Calculated properties

When LiHf3AlC4 (R3m) is calculated with r2SCAN meta-GGA, the 300 K resistivity of 8-nm-wide square nanowires calculated with the r²SCAN functional is 85.1 μΩ cm.
We ran r2SCAN+rVV10 on the (10-10) surface of CuSi2P3 (P31) (remark: may be polar) and found that its surface energy is 1.19 J/m².
When ordered Sn0.5Ge0.5Te (P2_1/m) is calculated with HSE06 hybrid DFT, the calculated smallest valence-to-conduction band separation at the same k-point is 0.77 eV.
When Tl2Ti2O7 (P2_12_12_1) is calculated with r2SCAN with the gap of HSE06, with independent particles, the imaginary refractive index k of the film at 248 nm is 1.55 and the film refractive index at 248 nm is 2.78.
We ran HSE06 hybrid DFT on silicon disulfide (SiS2) (I4_1/acd) and found that its calculated smallest valence-to-conduction band separation at the same k-point is 3.50 eV.
When D023 MgAg3 is calculated with r2SCAN meta-GGA, the mass per unit volume is 8.29 g/cm^3, the energy relative to the most stable decomposition products is -8 meV atom⁻¹, the cohesive energy per atom is 2.71 eV per atom and the total DOS at the Fermi energy is 0.24 per eV per atom.
We ran r2SCAN+rVV10 on a KBaBi(0001) slab (P6_3/mmc) and found that its surface energy is 0.40 J/m².
We ran r2SCAN meta-GGA on the (103) facet of scandium(III) telluride (Sc2Te3) (Fddd) and found that its surface energy is 0.38 J/m².
We ran HSE06 hybrid DFT on Ca2GeSe3 (Cm) and found that its calculated smallest valence-to-conduction band separation at the same k-point is 2.69 eV and its calculated SOC-corrected band gap is 2.61 eV.
When CaV4O11 (C2/m) is calculated with r2SCAN meta-GGA, the mass per unit volume is 3.09 g/cm^3, the energy relative to the most stable decomposition products is 15 meV atom⁻¹ and the cohesive energy per atom is 5.90 eV per atom.
When BaLaScZrO6 (C2/m) is calculated with r2SCAN, of the electrons alone, at long wavelengths, the birefringence Δn is 0.062 and the refractive index is 2.145.
We ran r2SCAN meta-GGA on YSiBr5 (P2_1/m) and found that its calculated Kane energy EP of the lowest direct interband transition is 1.55 eV.
When Mg2GeS4 (Fd-3m) is calculated with r2SCAN+rVV10, the splitting between the lowest and next conduction bands at the conduction band minimum is 0.32 eV, the smallest separation ΔE_min to the next band for near-edge hole states is 0.00 eV, the effective hole mass mh* along the direction of smallest mass is 0.98 mₑ, the largest principal effective mass of holes is 0.98 mₑ, the energy separation between the VBM and the opposite-spin valence band edge is 0.00 eV and the VB1–VB2 splitting at the VBM is 0.00 eV.
We ran r2SCAN meta-GGA on the (021) facet of tricobalt phosphide (Co3P) (Cmcm) and found that its E_vac − EF is 4.07 eV.
We ran r2SCAN meta-GGA on LaBiO4 (C2/c) and found that its a-axis lattice thermal conductivity at room temperature (r2SCAN, phonon BTE) is 5.42 W/m·K, its lattice contribution to the thermal conductivity along b at room temperature (Boltzmann transport, r2SCAN meta-GGA) is 3.72 W/m·K, its κL along c at room temperature (r2SCAN-BTE) is 4.80 W/m·K, its phonon mean free path at 50% cumulative lattice thermal conductivity at room temperature (BTE, r2SCAN) is 28.8 nm, its isotope-pure κph at room temperature, averaged over directions (BTE, r2SCAN) is 4.38 W/m·K and its Γ_4ph/Γ_total of heat-carrying phonons at room temperature (r2SCAN, BTE) is 5.0 %.
We ran r2SCAN meta-GGA on V3BC2 (Cmcm) and found that its E_form is -0.67 eV per atom.